Calculations on a C atom (in C9H17N2Zr; bonded to 3 H and N; one of 4 alike) of reacted ZrCp(NMe2)3 (split into C9H17N2Zr (on O) and C2H6N (on Si)) on dried non-crystalline SiO2 with strained, surface-exposed Si and free OH at an areal density of 1.4 nm⁻² (coverage 0.69 per nm²) with r2SCAN ΔSCF on r2SCAN+rVV10 geometries (remark: not checked against measurements; one small patch, and a learned potential made the glass; the surface is metastable, as it has a lower form; other products may be lower) yield a core-level C 1s binding-energy shift (relative to C bonded to 3 H and N in gaseous ZrCp(NMe2)3) of -0.02 eV and an initial-state part of the C 1s shift (relative to C bonded to 3 H and N in gaseous ZrCp(NMe2)3) of 0.69 eV.